Crystal & Symmetry & System & Method & Remark & Result \\
\hline
GeO2 in the amorphous state & - & reaction Ge-O + CH3OH → Ge-OCH3 + H-O of one molecule with one Ge-O bond, at one 1.77 Å bond picked for a low product, with the attacked Ge bonded to 4 O, and the leaving O to 2 Ge at an angle of 111° to the bond & r²SCAN on r²SCAN+rVV10 geometries & barely checked against measurements; a learned potential made the glass; other bonds change too; probably about 0.2 eV too low, to judge by coupled cluster on molecules; the attacked bond doesn't fully break & transition-state energy (relative to the free gas and the empty glass) 0.23 eV; activation barrier (from the molecule's lowest state beside the bond) 0.94 eV \\
the reaction Rh(Me-amd)(CO)2* → Rh(CH3NC(CH3)NCH2)(CO)2* + H* on Rh(111) precovered with 10.2 Si per nm² & - & 1.57 nm² cell, Me-amd: N,N'-dimethylacetamidinate & harmonic transition-state theory on rev-vdW-DF2 & this method missed its lab check on clean surfaces' barriers; the surface itself rearranges; may be too fast, as any rise to the separated fragments isn't counted & log10 of the forward rate constant in s⁻¹ (200 °C) -0.6; log10 of the forward rate constant in s⁻¹ (300 °C) 1.7; log10 of the forward rate constant in s⁻¹ (400 °C) 3.4 \\
Ge-on-Zn substitutional defect near the amorphous HfO2/amorphous InGaZn4O7 heterointerface & - & 1.7 Å into the amorphous InGaZn4O7 from interface 1 & HSE06 & one site in one model; shallow levels aren't counted & stable charge across the gap of amorphous InGaZn4O7 2 e \\
uncoated TiN(100) substrate & - & ordered monolayer of the phosphonic acid C18H39O3P (R-PO(OH)2 → RPO3H* + ½ H2, R = octadecyl), 3.74 molecules per nm², 1 per cell & rev-vdW-DF2 & this kind of calculation missed its lab check; such changes were mostly too negative & change in work function on coating 0.38 eV \\
zinc-blende GaAs & F-43m & Be on Ga's site next to a vacancy of As, charge -1, spin 1/2, about Cs symmetry, nucleus: As with 4 Ga at 2.44 to 2.49 Å, 2.49 Å from the atom with the most spin, mean of 2 alike & DD-PBE0 on HSE06 geometries & this charge is never the stable one & quadrupole coupling eQVzz/h of ⁷⁵As 27.5 MHz; net spin on the atom (in its Voronoi cell) 0.058 electrons \\
alpha-Al2O3 & R-3c & Hf on Al's site next to interstitial O, charge 0, spin 1/2, about C1 symmetry, nucleus: Hf with 7 O at 2.00 to 2.21 Å, part of the defect, 3.8 Å from the atom with the most spin & r²SCAN on HSE06 geometries & this charge is never the stable one & net spin on the atom (in its Voronoi cell) 0.018 electrons \\
reactant complex of the gas-phase silylation Ni(tmeda)Cl2 + SiH2Cl2 → Ni(SiHCl2)(tmeda)Cl + HCl & - & triplet; tmeda: tetramethylethylenediamine & ωB97X-D3(BJ) & - & Ni-Cl distance (bond that the reaction breaks) 2.26 Å; Ni-Cl Mayer bond order (bond that the reaction breaks) 0.71; H-Si distance (bond that the reaction breaks) 1.47 Å; H-Si Mayer bond order (bond that the reaction breaks) 0.94; Ni-Si distance (bond that the reaction forms) 3.98 Å; Ni-Si Mayer bond order (bond that the reaction forms) 0.00 \\
Ge & - & (In_Ge–N_Ge) defect complex, at the measured lattice, charge -1, spin 1/2, about C3v symmetry, nucleus: In with 1 N at 2.32 Å and 3 Ge at 2.60 Å, part of the defect, 3.46 Å from the atom with the most spin & r²SCAN on HSE06 geometries & the cell is far too small for this state; sensitive to the k-mesh; rough, as it's sensitive to the k-mesh; the isotropic part lacks core polarization; in a test radical the isotropic part was over 25% off the all-electron value & isotropic ¹¹⁵In hyperfine coupling a -19.6 MHz; axial ¹¹⁵In hyperfine coupling b (A∥ = a + 2b) 7.24 MHz \\